crystal  symmetry  system  theory  electronic density of states near the Fermi level (within about 0.2 eV) [states/eV per atom]
(100) triclinic Pd13Si2 surface  P-1  film thickness 9.7 Å  HSE  0.415